{"compound": "clean p(2×2)-reconstructed Si0.5Ge0.5(100) surface with asymmetric dimers", "system": "Si atom (bonded to 3 C and Cl) of intact adsorbed SiMe3Cl, θ = 0.82 nm⁻²", "method": "HSE06 ΔSCF on r2SCAN+rVV10 geometries", "remark": "its lab check passed, but had no case like this; one random arrangement of the alloy; at best metastable, as a reacted form is lower", "Si 2p3/2 core-level binding energy (CLBE, from the surface's pre-adsorption vacuum level, aligned to one measured peak) [eV]": 106.81, "Si 2p3/2 CLS relative to the substrate component [eV]": 2.59}